Computed values

We ran HSE06 hybrid DFT on hexagonal CuS$_{7}$SiY$_{3}$ [P6$_{3}$] and found that its magnetic moment is 0.00 μB/atom.
When cubic BeIrTi$_{2}$ [F$\bar{4}$3m] is calculated with r2SCAN meta-GGA, the magnetic moment is 0.25 μB/atom.
When orthorhombic AcRhSi$_{3}$ [Cmmm] is calculated with r2SCAN meta-GGA, the magnetic moment is 0.00 μB/atom.
We ran vdW-DF-cx on Tl2S [R3m] and found that its magnetic moment is 0.00 μB/atom.
We ran r²SCAN+rVV10 on orthorhombic As$_{2}$K$_{2}$Si [Ibam] and found that its magnetic moment is 0.00 μB/atom.
We ran r²SCAN+rVV10 on As4S6 [Fd-3m] and found that its magnetic moment is 0.00 μB/atom.
When orthorhombic GdHfKO$_{4}$ [Cmcm] is calculated with r2SCAN meta-GGA, the magnetic moment is 0.00 μB/atom.
When monoclinic Au$_{2}$Cl$_{4}$Mg [P2/m] is calculated with r²SCANh, the magnetic moment is 0.00 μB/atom.
When monoclinic BiO$_{3}$Sr [C2/m] is calculated with r2SCAN meta-GGA, the magnetic moment is 0.00 μB/atom.
We ran r²SCAN+D4 on monoclinic GaGePt$_{2}$Se$_{8}$ [P2/m] and found that its magnetic moment is 0.00 μB/atom.
We ran HSE06 hybrid DFT on rhombohedral Ag$_{15}$Al$_{15}$Hg$_{2}$O$_{32}$ [R$\bar{3}$m] and found that its magnetic moment is 0.00 μB/atom.
We ran r2SCAN meta-GGA on monoclinic Ba$_{4}$F$_{20}$Nb$_{3}$ [Cc] (remark: the magnetic order is undecided) and found that its magnetic moment is 0.11 μB/atom.
We ran r2SCAN meta-GGA on cubic C$_{2}$TiV [Fd$\bar{3}$m] and found that its magnetic moment is 0.00 μB/atom.
We ran DFT (PBEsol) on orthorhombic In$_{3}$Rh$_{4}$Ta [Pmmn] and found that its magnetic moment is 0.00 μB/atom.
When hexagonal InPt$_{2}$Sb [P$\bar{6}$m2] is calculated with r2SCAN meta-GGA, the magnetic moment is 0.00 μB/atom.
When tetragonal Pt$_{26}$Sc$_{5}$Te$_{10}$ [I4] is calculated with r2SCAN meta-GGA, the magnetic moment is 0.00 μB/atom.
When Ba2AuI3 [P21/m] is calculated with r²SCANh, the magnetic moment is 0.00 μB/atom.
We ran r²SCAN+rVV10 on tetragonal Ag$_{3}$Cl$_{10}$Rb$_{4}$ [I4/mmm] and found that its magnetic moment is 0.00 μB/atom.
We ran r²SCAN+rVV10 on rhombohedral As$_{3}$Co$_{2}$Sb$_{3}$ [R$\bar{3}$] and found that its magnetic moment is 0.00 μB/atom.
We ran r2SCAN meta-GGA on MgB4 [Pnma] and found that its magnetic moment is 0.00 μB/atom.
We ran vdW-DF-cx on rhombohedral GaSeSi [R$\bar{3}$m] and found that its magnetic moment is 0.00 μB/atom.
When Cs2In2As [I4/mmm] is calculated with r²SCAN+rVV10, the magnetic moment is 0.00 μB/atom.
We ran r²SCAN+rVV10 on Cs3Bi2Cu3O6 [R-3m] and found that its magnetic moment is 0.00 μB/atom.
We ran r2SCAN meta-GGA on cubic Hf$_{3}$Os$_{4}$Sn [Im$\bar{3}$m] and found that its magnetic moment is 0.00 μB/atom.